DFT results

Compound; Case; Method; Result
entrance-channel complex of the gas-phase ScHCl2 + SiH4 → ScH2Cl + SiH3Cl exchange reaction; singlet state; ωB97X-D3(BJ); "entropy with respect to the infinitely separated reactants (298 K, 1 bar) -118.1 J/(mol K); length of the additional Sc-Si bond between the two reactants 3.05 Å; MBO of the extra Sc–Si bond between the two reactants 0.23; Hirshfeld partial charge summed over the first reactant's atoms -0.17 e"
reactant adduct in the vapor-phase protolysis step MoCl4 + PH3 → Mo(PH2)Cl3 + HCl; triplet multiplicity; ωB97X-D3(BJ); "entropy with respect to the infinitely separated reactants (298 K, 1 bar) -145.4 J/(mol K); Hirshfeld partial charge summed over the first reactant's atoms -0.23 e; fragment spin population of reactant 1 1.96"